Simulation summary

Within PET-OMat-S+D3(BJ) (machine-learned potential), rhombohedral Cd4Hg3S6Se (R3m, No. 160) is found to have a K0 of 56 GPa.
Within SevenNet-0 (machine-learned potential), rhombohedral ordered GeS0.25Te0.75 (R3m, No. 160) is found to have a K0 of 22 GPa.
YInAl2N4 (C2/m) was studied in r²SCAN, where its K0 equals 208 GPa.
tetragonal HfZr2Pt4Sb4 (I-42m, No. 121) was studied in PET-OMAD-S (machine-learned potential), where its K0 equals 114 GPa.
Mg3ZnSeTe3 (P3m1) was studied in PET-OMat-S (machine-learned potential), where its K0 equals 38 GPa.
Within SevenNet-0+D3(BJ) (machine-learned potential), AgH4C2N3Te2 (P21/c) (remark: doubtful: it relaxed to a cell whose proportions differ from the given one's by over 8%) is found to have a K0 of 19 GPa.
hexagonal SrAg3 (P6_3/mmc, No. 194) was studied in PBEsol, where its K0 equals 44 GPa.
Within PBEsol, orthorhombic SrMgS2 (Pmmn, No. 59) is found to have a K0 of 56 GPa.
tetragonal VNi (P4/mmm, No. 123) was studied in HISS, where its K0 equals 239 GPa.
monoclinic HfAsO4F (C2/m, No. 12) was studied in SevenNet-0 (machine-learned potential), where its K0 equals 111 GPa.
Sr2Zn2InGa5 (C2) was studied in PET-OMat-S (machine-learned potential), where its K0 equals 42 GPa.
tetragonal Mg3Pt4Ga (P4/mmm, No. 123) was studied in MACE-MPA-0 (machine-learned potential), where its K0 equals 130 GPa.
Within MACE-MPA-0 (machine-learned potential), tetragonal Ir8Si (I4/mmm, No. 139) (with the lattice vectors of Ni8Si) is found to have a K0 of 1276 GPa.
Within r²SCAN, monoclinic Ba2Cu2HfS5 (C2/m, No. 12) is found to have a K0 of 60 GPa.
Within PBEsol, trigonal CsInBiH (P3m1, No. 156) is found to have a K0 of 20 GPa.
monoclinic YI3O9 (P2_1/c, No. 14) was studied in CHGNet 0.3.0 (machine-learned potential), where its K0 equals 16 GPa.
cubic Mg2NiLi (Fm-3m, No. 225) was studied in PBEsol, where its K0 equals 57 GPa.
rhombohedral BaCaAsBr (R-3m, No. 166) was studied in PBEsol, where its K0 equals 32 GPa.
tetragonal magnesium indium selenide (MgIn2Se4) (I-4, No. 82) was studied in PET-OMat-S+D3(BJ) (machine-learned potential), where its K0 equals 31 GPa.
orthorhombic Mg2Hg2ZnSe5 (Imm2, No. 44) (with the lattice vectors of Mg2Cd2ZnSe5) was studied in PET-MAD-S 1.6 (machine-learned potential), where its K0 equals 52 GPa.
Within MACE-MPA-0 (machine-learned potential), Hf3Co8Au (R3m) is found to have a K0 of 180 GPa.
tetragonal Zr2MoGe2 (P4/mbm, No. 127) was studied in r²SCAN, where its K0 equals 162 GPa.
Within r²SCAN, Ta3Pd (Cmmm) (at 8 GPa) is found to have a K0 of 240 GPa.
Within SevenNet-0 (machine-learned potential), rhombohedral Nb2Mn3Mo (R-3m, No. 166) is found to have a K0 of 196 GPa.
Within PBEsol, orthorhombic cadmium ferrite (CdFe2O4) (Imma, No. 74) is found to have a K0 of 164 GPa.
MgZn4SSe4 (I-4m2) was studied in PBEsol, where its K0 equals 64 GPa.
Within PBEsol, tetragonal CaLaAg (I4mm, No. 107) (with the lattice vectors of CaLaZn) is found to have a K0 of 37 GPa.
trigonal Ga2Al4As3Sb3 (P3m1, No. 156) was studied in r²SCAN, where its K0 equals 62 GPa.
tetragonal ScTiIr2 (P4/mmm, No. 123) was studied in PET-OMat-S (machine-learned potential), where its K0 equals 178 GPa.
tetragonal AlTiPt6 (P4/mmm, No. 123) was studied in PET-MAD-S 1.6 (machine-learned potential), where its K0 equals 197 GPa.
Within EAM (force field), hexagonal Pt5Ag (P-62m, No. 189) is found to have a K0 of 256 GPa.
rhombohedral Nb2NiAl3 (R-3m, No. 166) was studied in MACE-MPA-0 (machine-learned potential), where its K0 equals 162 GPa.